DFT results

compound	symmetry	case	method	result
WSi₂ (tungsten silicide)	I4/mmm	diffusion of interstitial iron	r2SCAN	q_Bader(Fe) at the transition state -1.08 e; magnetic moment of Fe at the transition state 1.06 μ_B; V_rel (saddle point) 22.1 Å3; closest Fe-Si contact in the saddle-point configuration 2.04 Å; closest Fe-W contact in the saddle-point configuration 2.16 Å
RuSi (ruthenium monosilicide)	Pm3̄m	iron at an interstitial site	r2SCAN	Bader charge on Fe -0.81 e; Fe magnetic moment 0 μ_B; relaxation volume 20.2 Å3; d_min(Fe-Si) 2.05 Å; d_min(Fe-Ru) 2.08 Å
Ni₂Si (dinickel silicide)	Pnma	substitutional iron on the silicon site	r2SCAN	Bader charge on Fe 0.53 e; Fe magnetic moment 3.09 μ_B; relaxation volume 1.4 Å3; d_min(Fe-Ni) 2.36 Å; d_min(Fe-Si) 2.94 Å
TaC (tantalum(IV) carbide)	Fm3̄m	substitutional iron on the carbon site	r2SCAN	Bader charge on Fe -1.34 e; Fe magnetic moment 0 μ_B; relaxation volume 7.8 Å3; d_min(Fe-Ta) 2.32 Å
TiB₂ (titanium diboride)	P6/mmm	diffusion of interstitial iron	r2SCAN	Bader charge of Fe in the lowest-energy configuration -0.24 e; magnetic moment of the iron atom in the minimum-energy configuration 0 μ_B; defect-induced volume change upon relaxation, lowest-energy state 15.8 Å3; nearest iron-titanium separation in the lowest-energy state 1.85 Å; nearest iron-boron separation in the lowest-energy state 1.91 Å
IrSi (iridium monosilicide)	Pnma	substitutional iron on the silicon site	r2SCAN	Bader charge on Fe 0.83 e; Fe magnetic moment 3.35 μ_B; relaxation volume 1.9 Å3; d_min(Fe-Ir) 2.50 Å; d_min(Fe-Si) 2.75 Å
MoSi₂ (moly disilicide)	I4/mmm	diffusion of interstitial iron	r2SCAN	Bader charge of Fe in the lowest-energy configuration -1.89 e; magnetic moment of the iron atom in the minimum-energy configuration 1.37 μ_B; defect-induced volume change upon relaxation, lowest-energy state 18.6 Å3; nearest iron-silicon separation in the lowest-energy state 2.07 Å; nearest iron-molybdenum separation in the lowest-energy state 2.59 Å